DFT results

Formula & Space group & Case & Functional & Surface energy [J/m²] \\
\hline
wurtzite CdTe & P63mc & (11-20) surface, 9.2 Å film & PBEsol+D3 & 0.39 \\
SnGeN2 & Ima2 & (010) surface, 3.8 Å film & PBEsol & 1.23 \\
zirconium titanate & I-4m2 & (100) surface, 7.8 Å film & SevenNet-0 (machine-learned potential) & 0.58 \\
ReP3 & Pnma & (001) surface, 5.2 Å film & PET-OMAD-S (machine-learned potential) & 1.89 \\